Computed values

Task: estimate the transition-state theory on optB88-vdW//r2SCAN+rVV10 result for (2,4-dimethylpentadienyl)(ethylcyclopentadienyl)ruthenium adsorbed on a full inhibitor layer of trimethoxy(propyl)silane (bound by Si(nPr)(OMe)3 + H* → SiC5H13O2* + CH4O; 2.8 per nm²), less one molecule per cell, on OH-terminated amorphous SiO2 (4.1 OH nm⁻²) (1.45 nm² supercell) (remark: not checked against measurements; one patch of a glass that a learned potential made; the slab has a lower form; with estimated vibrations).
Answer: Arrhenius E_des for intact molecular desorption at 250 °C 1.13 eV, log10[k_des,mol (s⁻¹)] at 150 °C 5.5, log10[k_des,mol (s⁻¹)] at 250 °C 8.0 and log10[k_des,mol (s⁻¹)] at 350 °C 9.8